| Compound | Space group | Functional | Result |
|---|---|---|---|
| K3Na3(NO2)Br5 | Cm | r2SCAN | formation energy -1.61 eV/atom |
| AcPt4Bi | No. 216 | r2SCAN+rVV10 | magnetic moment 0.00 μB/atom |
| CsRb2BiF6 | No. 47 | HSE06 | magnetic moment 0.00 μB/atom |
| NaLiCu2O4 | No. 2 | r2SCAN | density 4.42 g/cm³; energy above competing phases 35 meV/atom |
| SrInGa | No. 187 | r2SCAN | magnetic moment 0.00 μB/atom |
| alpha-RbN3 | No. 140 | r2SCAN+rVV10 | change of the mean refractive index with pressure 19.40 10⁻³ per GPa; largest stress-optic coefficient 28.7 per TPa; largest acousto-optic figure of merit for longitudinal sound 15.65 10⁻¹⁵ s³/kg; largest Brillouin figure n⁷p²/ρv 376.6 10⁻⁹ m² s/kg |
| HgBr | No. 139 | r2SCAN+rVV10 | magnetic moment 0.00 μB/atom |
| NaPaKr2Cl6 | No. 225 | r2SCAN | magnetic moment 0.00 μB/atom |
| KI5O13 | No. 5 | r2SCAN+rVV10 | volume 15.6 Å³/atom |
| Mg(IO3)2 | No. 4 | HSE06 | static dielectric constant 6.2 |
| Ca2Ag2I | No. 166 | r2SCAN+rVV10 | share of sunlight that a flat surface absorbs 50 %; plasmonic quality −ε1/ε2 at 1550 nm 0.28; reflectance at 1550 nm 56 %; contrast of the reflectance between polarisations at 1550 nm 34 points |
| CaMg4Sn2Ge | P4/mmm | r2SCAN | density 3.74 g/cm³; energy above competing phases 55 meV/atom; cohesive energy 2.79 eV/atom; states at Fermi level 0.21 per eV per atom |